As on Si's site next to P on Si's site in alpha-quartz SiO2 (space group P3221) (charge -1, spin 1/2, about C1 symmetry, nucleus: As with 3 O at 1.82 to 2.07 Å, part of the defect and with the most spin) was studied in hybrid DFT (HSE06) (remark: this charge is never the stable one; the isotropic part lacks core polarization; in a test radical the isotropic part was over 25% off the all-electron value), where its ⁷⁵As isotropic hfcc equals -77.5 MHz and its axial component T of the As-75 hyperfine tensor (A∥ = a_iso + 2T) equals 302 MHz. A Cl atom (in Cl2Ge; bonded to Ge, and to Si of the surface; one of 2 alike) of reacted GeCl4 (split into Cl2Ge (on Si) and 2 × Cl (on Si)) on bare Si(100), with buckled dimers (p(2×2)) (coverage 0.85 per nm²) was studied in PBEsol ΔSCF on r²SCAN+rVV10 geometries (remark: its lab check passed, but had no case like this; other products may be lower), where its Cl 2p3/2 XPS binding energy referred to the vacuum level of the surface before adsorption and calibrated to a single measured peak equals 204.48 eV. bcc W(110) under a monolayer of hexagonal BN (simulation cell covering 114 Å² of surface) was studied in PBEsol + Boltzmann transport (remark: the same calculation in r2SCAN missed its lab check), where its non-specularity 1 − p of electron scattering (0 if specular) equals 0.063, its thickness-normalized surface resistivity contribution, Δρ·t per surface, thick film, current-direction average equals 0.85 μΩ cm nm, its one surface's contribution to (ρ − ρ_0)d in a thick film with current along [001] equals 0.63 μΩ cm nm and its one surface's contribution to (ρ − ρ_0)d in a thick film with current along [1-10] equals 1.07 μΩ cm nm. the aqueous cleavage of the Si-N bond of Si(NH2)(OH)2-NH2 (a cluster model of silicon nitride) by water (3 further explicit waters, in pure water, associative path) was studied in r²SCAN-D4/SMD//B3LYP-D4 (remark: this method missed its lab check; the change with temperature is unreliable; ωB97M-V's Si-N barriers are far below those from measured etch rates), where its base-10 logarithm of the per-bond Eyring rate (s⁻¹) in neat water at 80 °C equals 5.1 and its base-10 logarithm of the per-bond Eyring rate (s⁻¹) in neat water at 160 °C equals 5.2. Within harmonic transition-state theory on r²SCAN+rVV10//rev-vdW-DF2, the reaction cyclo[CH(CH2CH3)CH2CH2CH2CH2CH2]* → cyclo[C(CH2CH3)CH2CH2CH2CH2CH2]* + H* on Mo(111) (remark: the same calculation in rev-vdW-DF2 missed its lab check on barriers) is found to have a log10 k_fwd (s⁻¹) at 200 °C of 8.0, a log10 k_fwd (s⁻¹) at 300 °C of 8.8, a log10 k_fwd (s⁻¹) at 400 °C of 9.3, a log10 of the site-normalized backward rate constant in s⁻¹ at unit coverages, 300 °C of 6.9 and a log₁₀ of the surface reaction probability per collision from the gas phase at 300 °C of -0.2. thermal ALD of RuSi on Ru/Si-terminated CsCl-type RuSi(110) from RuCp2, then SiH2Cl2 (doses: 10 Pa for 2 s then 100 Pa for 10 s, with 5 s purges) was studied in a mean-field microkinetic model on RPBE//rev-vdW-DF2 (worse than guessing on published processes) (remark: this model missed its lab check; growth from the precursor alone may be false; the model has no sink for the precursor's carbon, so any that stays limits growth; some by-products' volatility is assumed; no growth of RuSi; that may be false, as this functional puts deposition too far uphill), where its net growth per cycle of ruthenium at a deposition temperature of 400 °C equals 0.00 atoms/nm² and its net growth per cycle of silicon at a deposition temperature of 400 °C equals 0.00 atoms/nm². Within DFT (r2SCAN), fcc Cu(100) with a Cl coverage of 3.9 atoms/nm², randomly deposited and annealed (mean of 2 realizations, slab cross-section 102 Å²) (remark: not checked against measurements; the samples are probably one ordered structure) is found to have a fraction of reflected electrons with conserved in-plane wavevector of 0.46 and a proportion of electrons scattered into another band on reflection of 0.00. Within HSE06-D3//r²SCAN+rVV10, Zr(NEtMe)4 adsorbed on hydroxylated hexagonal La2O3(0001), with 10.0 OH per nm² (coverage 0.83 per nm², intact) (remark: not checked against measurements; one of several forms of this termination; the surface is metastable, as it has a lower form; a bond of the surface opens) is found to have an adsorption energy, defined as E(adsorbate/surface) − E(surface) − E(free adsorbate) of -2.19 eV. The reaction N-H* + MoOCl4 → N-MoOCl3* + HCl on (3 NH2 + 1 NH3) per 4 top Al atoms on AlN(0001) (cell footprint 1.00 nm²) was studied in rev-vdW-DF2//r²SCAN+rVV10 (remark: not checked against measurements; other bonds change too; the polar slab has an unscreened field), where its reaction energy between isolated reactants and isolated products equals -0.53 eV. Within DFT (r2SCAN), the Al monovacancy on the mixed Al–Zr termination of L1_2-ordered Zr3Al(100) (most stable of the surface-atom displacements tried in the original surface cell) (remark: this method missed its lab check on pure metals' adatoms; uses lower magnetic states in which it wasn't relaxed) is found to have a migration energy E_m of 1.77 eV and a diffusion activation energy including the defect formation energy, for the stoichiometric crystal at 300 °C of 2.79 eV. the attack of NH3(aq) that breaks the Si–N bond of Si(NHSiH3)2(OH)-NHSiH3 (a cluster representing silicon nitride) (associative pathway, 3 additional explicit waters, etchant concentration 1 mol/L) was studied in LC-ωPBE-D3(BJ)/SMD//B3LYP-D4 (remark: this method missed its lab check; ωB97M-V's Si-N barriers are far below those from measured etch rates), where its ΔG‡ at 25 °C (maximum rise in G from the reactants or any prior minimum) equals 88.4 kJ mol⁻¹ and its base-10 logarithm of the per-bond Eyring rate in s⁻¹ at 25 °C and an etchant concentration of 1 mol L⁻¹ equals -2.7. a substrate-free ZrO2 film 6 cation layers thick, cut parallel to the (001) plane of the monoclinic P21/c crystal (after adsorption of 2 NH3 per 27 Å² on each of the two surfaces) was studied in r²SCAN+rVV10 (remark: not checked against measurements; sensitive to the arrangement of H), where its size of the vacuum-level shift from one face to the other equals 0.00 eV and its change in ionization potential relative to the bare film (from the bulk VBM, averaged over both surfaces) equals -2.96 eV. Within r²SCAN+rVV10, one NH3 molecule in amorphous Si46N32C26H28 (SiCN:H, [H] = 21 at.%) (in the ring of 11 Si, 5 C and 6 N forming one cell's limiting constriction, whose centre lies 1.79 Å from the nearest atom of the undistorted network, shortest contact 1.85 Å for H···N) (remark: not checked against measurements; the glass is a bond-switching model; for the intact gas, which may also react with the glass; counted from a lower form of the glass) is found to have a diffusion barrier (highest point on the lowest-barrier path through the glass, relative to the lowest-energy site) of 2.21 eV. the surface step RhCl(CO)2* + Al* → Rh(CO)2* + AlCl* on the (111) face of rhodium was studied in harmonic transition-state theory on rev-vdW-DF2 (remark: this method missed its lab check on barriers; the saddle is only one stage's, and another may be higher; DFT didn't follow the whole path), where its log10 k_fwd (s⁻¹ per site, unit coverages) at 200 °C equals 10.4, its log10 k_fwd (s⁻¹ per site, unit coverages) at 300 °C equals 10.8, its log10 k_fwd (s⁻¹ per site, unit coverages) at 400 °C equals 11.1 and its log10 of the site-normalized backward rate constant in s⁻¹ at unit coverages, 300 °C equals 4.0. A vacancy of Si next to interstitial F in 4H-SiC (space group P63mc) (4H polytype, charge 0, spin 3/2, on the hexagonal site of Si, about Cs symmetry, nucleus: C with 4 Si at 1.88 to 1.89 Å, 2.87 Å from the atom with the most spin, mean of 2 alike) was studied in r²SCAN on HSE06 geometries (remark: a state with opposed spins is lower; not HSE06's ground state), where its Voronoi atomic spin population ρ equals 0.038 electrons. Within DFT (r2SCAN), the carbon interstitial (C_i) in the vicinity of the SiO2–4H-SiC(11-20) interface (4.7 Å from interface 1 in the amorphous SiO2 layer, with 2 O and 1 Si nearest neighbors at charge +2 versus 1 O and 2 Si at charge -2) (remark: one site in one model; includes a wider rearrangement of the stack; the defect moves or rebonds away from this site; not converged with the cell's size; the same calculation in HSE06 missed its lab check) is found to have an effective correlation energy U (negative for negative-U behavior), charge state +1 of -1.41 eV and an effective correlation energy U (negative for negative-U behavior), charge state 0 of 1.81 eV. The reaction 1/2 O2(g) → O(surface) on O/Ru(10-10) with 8.7 O atoms nm⁻² adsorbed on the originally clean surface (simulation cell with a 0.92 nm² cross-section parallel to the surface) was studied in rev-vdW-DF2//r²SCAN+rVV10 (remark: r2SCAN+rVV10 missed its lab check; r2SCAN+rVV10's magnetism here may be an artefact), where its mean energy of reaction for building up this coverage from zero equals -2.76 eV and its mean energy of reaction for raising the coverage from 6.5 per nm² to this value equals -2.61 eV. the aqueous conversion of [AsO2(HO2)2]⁻ (distorted tetrahedral, singlet, ligand bound by 2 O, protonated at O ×2) to [AsO(HO2)2(OH)2]⁻ (trigonal bipyramidal, singlet, ligand bound by 2 O, protonated at O ×2) (balanced by liquid water; ligand, in any protonation state: peroxide) was studied in LC-ωPBE-D3(BJ)/SMD//B3LYP-D4 with no outer waters (remark: not checked against measurements), where its ΔG° at 25 °C equals 9.8 kJ mol⁻¹. Within r²SCAN+rVV10, an O atom (in CO; bonded to C, and to 2 W of the surface) of the adsorbed product of the step Mo(CO)6 → Mo(CO)5* + CO* on clean W(110) surface (coverage 0.88 × 10¹⁴ cm⁻²) (remark: the product may have lower forms) is found to have a bonded O–C distance of 1.27 Å, a minimum O–W bond distance to the substrate of 2.32 Å, a max. O-W bond length (adsorbate-substrate) of 2.35 Å and a height relative to the topmost heavy atom of the surface before adsorption of 2.0 Å. Within transition-state theory on HSE06-D3(BJ)//r²SCAN+rVV10, the reaction [C11H19O2]* + HfCl4 → Cl* + [C11H19O2]HfCl3* at a full inhibitor layer of 2,2,6,6-tetramethyl-3,5-heptanedione (enol) (bound by Hthd + OH* → C11H19O2* + H2O; 1.7 per nm²) on a-HfO2 slab with 6.7 surface OH per nm² (10 Pa gas pressure, 1.19 nm² cell) (remark: not checked against measurements; an unconfirmed saddle; one patch of a glass that a learned potential made; with estimated vibrations) is found to have an activation energy for reaction out of the adsorbed state from the Arrhenius equation at 250 °C of 0.16 eV, a log10 of the forward rate constant from the adsorbed state (s⁻¹) at 250 °C of 9.9 and a base-10 logarithm of the per-site forward rate in s⁻¹ at 250 °C, assuming no reverse reaction of 2.1. the gas-phase reaction e + SbOF → SbF + O⁺ + 2e was studied in r²SCAN-D4//ωB97X-D3(BJ) (remark: not checked against measurements), where its reaction threshold energy from thermochemistry at 0 K equals 18.43 eV. The vacancy–Na complex (V_{O}–Na_{Zn}) in wurtzite ZnO (global-minimum configuration found for each charge state) was studied in hybrid DFT (HSE06) (remark: not checked against measurements), where its charge-state -1 relaxation volume, Fermi level pinned to the valence band edge equals -2.9 Å^3, its defect relaxation volume in charge state -1 at E_F = E_CBM equals -5.4 Å^3, its slope of defect formation energy vs. (001) biaxial tensile strain, charge state -1, Fermi level at VBM equals 19 meV/%, its rate of change of the formation energy with uniaxial-stress tensile strain along [100], q = -1, Fermi energy at the valence band edge, lowest value over orientations equals -5 meV/% and its upper limit over orientations of the formation energy vs. tensile strain slope, uniaxial stress along [100], charge -1, Fermi energy at the valence band edge equals 25 meV/%. zinc- and tungsten-codoped wurtzite AlN, with 12.5% and 4.17% of cation sites occupied, respectively (σ = 0, single SQS configuration, Al40Zn6W2N48) was studied in DFT (r2SCAN) (remark: the same calculation in r2SCAN+rVV10 missed its lab check), where its ε∞ (E ⊥ c) equals 4.72 and its electronic contribution-only relative permittivity ε_∞,33, 3 ∥ c equals 5.10. the gas-phase reaction TiCl3I → TiCl3 + I was studied in CCSD(T)//PBE0-D3(BJ), where its reaction enthalpy for bond cleavage at 298 K equals 235.6 kJ mol⁻¹.